First-principles data

Calculations on an In atom (bonded to 5 O; to 6 O without the defect; 2.10 Å from the defect) at an O vacancy (charge +2; the missing O was bonded to 3 In; nearest metals In at 2.1 Å, In at 2.5 Å, In at 2.8 Å, Zn at 3.0 Å and Zn at 3.3 Å) in amorphous indium zinc oxide with an atomic In:Zn ratio of 2:1 with HSE06 on r2SCAN geometries (remark: such values missed their lab check, which had only other elements; a learned potential made the glass; includes a lasting rearrangement of the glass) yield a ¹¹⁵In quadrupolar coupling constant C_Q of -227 MHz.
With r2SCAN ΔSCF on r2SCAN+rVV10 geometries, we obtain for a C atom (in C6H18HfN3; bonded to 3 H and N; one of 6 alike) of reacted Hf(NMe2)4 (split into C6H18HfN3 (on Hf and O) and C2H7N (with H from the slab, with no bond to the surface)) on hydroxyl-covered monoclinic HfO2(-111) with OH densities of 2.3 nm⁻² (terminal) and 2.3 nm⁻² (bridging) (at a coverage of 0.76/nm²) (remark: not checked against measurements; other products may be lower) a C 1s CLS referenced to C bonded to 3 H and N in free Hf(NMe2)4, average of 8 like atoms of -0.29 eV, a ΔEIS(C 1s) relative to C bonded to 3 H and N in gaseous Hf(NMe2)4, averaged over 8 such atoms of 0.56 eV and a final-state (screening) contribution to the C 1s core-level shift relative to C bonded to 3 H and N in gaseous Hf(NMe2)4, a mean over 8 such atoms of -0.85 eV.